Computed values

formula & system & theory & Si-O Wiberg bond order (bond to the leaving group) & intrinsic atomic orbital charge on the central Si [e] & intrinsic atomic orbital charge on the leaving O [e] & Si-F Wiberg bond order (new bond) \\
\hline
the intermediate in the aqueous cleavage of the Si-O bond of SiH2(GeH3)-OH (a cluster model of SiGe) by F⁻ & 3 further explicit waters, etchant at 1 mol/L, associative path; at this point: adduct & ωB97M-V/SMD//B3LYP-D4 & 0.52 & 0.96 & -0.92 & 0.36 \\